First-principles data

Task: estimate the r2SCAN result for the rhodium bismuth telluride Rh3Bi2Te2 in No. 14.
Answer: product of resistivity and electron mean free path along the least favourable axis 28.9 ×10⁻¹⁶ Ω m²

Q: What does r2SCAN give for ZrCu2Al4 in P21/m?
A: The product of resistivity and electron mean free path along the least favourable axis is 42.7 ×10⁻¹⁶ Ω m².

Task: estimate the r²SCAN+rVV10 result for the calcium gold antimonide Ca3AuSb in No. 11.
Answer: product of resistivity and electron mean free path along the least favourable axis 82.3 ×10⁻¹⁶ Ω m² and degree of spin polarization of the current 12 %

Task: estimate the r2SCAN result for Li5Sr2Ag5 in Pmmm.
Answer: product of resistivity and electron mean free path along the least favourable axis 21.0 ×10⁻¹⁶ Ω m²

Task: estimate the r2SCAN result for intermetallic RhCu14Zn in No. 38.
Answer: product of resistivity and electron mean free path along the least favourable axis 15.6 ×10⁻¹⁶ Ω m²

Task: estimate the r2SCAN result for La1 Rh6 Sb3 Si1 in No. 187.
Answer: product of resistivity and electron mean free path along the least favourable axis 18.9 ×10⁻¹⁶ Ω m²

Q: What does r2SCAN give for intermetallic ZrPt12In3 in No. 123?
A: The product of resistivity and electron mean free path along the least favourable axis is 21.1 ×10⁻¹⁶ Ω m².

Q: What does r2SCAN give for LaYPdAu in Amm2?
A: The product of resistivity and electron mean free path along the least favourable axis is 23.3 ×10⁻¹⁶ Ω m².

Q: What does r2SCAN give for Sc4Co2Sn5 in P2/m?
A: The product of resistivity and electron mean free path along the least favourable axis is 39.9 ×10⁻¹⁶ Ω m².

Q: What does r2SCAN give for trigonal Cr5S6?
A: The product of resistivity and electron mean free path along the least favourable axis is 38.7 ×10⁻¹⁶ Ω m² and the degree of spin polarization of the current is -6 %.

Task: estimate the r2SCAN result for Cu1 S3 Se4 Y8 in No. 166.
Answer: product of resistivity and electron mean free path along the least favourable axis 26.4 ×10⁻¹⁶ Ω m²

Task: estimate the r2SCAN result for LaMg2Al9 in R-3m.
Answer: product of resistivity and electron mean free path along the least favourable axis 12.5 ×10⁻¹⁶ Ω m²